Computed values

Q: What does PBE0-D3(BJ)//ωB97X-D3(BJ) give for the gas-phase abstraction Ru(CH2CHCHCH2)(PhEt) + O → Ru(cyclo[C(CH2CH2)CHCHCHCHCH])(CH2CHCHCH2) + OH (PhEt: ethylbenzene) (remark: the same calculation in ωB97M-V missed its lab check on transition metals' reaction enthalpies)?
A: The ΔrH(298 K) is -14.7 kJ/mol.